compound & symmetry & system & method & result \\
\hline
Hf10PtSb5 & C2 & - & r2SCAN+SOC & density of states within about 0.4 eV of the Fermi level 0.591 states/eV per atom \\
Zr4RhGa & I422 & neutral interstitial O, 24-atom cell, from the pure elements & r2SCAN+D3(BJ) & defect formation energy -4.7 eV \\
Co2AuSe4 & I4_1/amd & substitutional Cl on the Se site, 1 in 16 & DFT-PBEsol & density of states within about 0.4 eV of the Fermi level 0.459 states/eV per atom \\
InGaAlP3 & Cc & - & hybrid DFT (HSE06) & shortest distance between two atoms 2.357 Å \\